Calculated properties

Compound	Symmetry	Method	Remark	Magnetic moment per atom [Bohr magnetons per atom]
Ni3GaTe2	P6_3/mmc	r²SCAN	-	0.00
Ni21Sn2P6	Fm-3m	r²SCAN	-	0.00
strontium bromide	P4/n	r2SCAN+rVV10	-	0.00
Ta2O3F4	Cmcm	r2SCAN+rVV10	-	0.00
Hf2ZrBe4H	Imm2	r²SCAN	-	0.00
BaSrPtTe	F-43m	r2SCAN+rVV10	-	0.00
BaBe3O4	P6_322	r²SCAN	-	0.00
BaMo4As2	Cmmm	r²SCAN	the magnetic order is undecided	0.04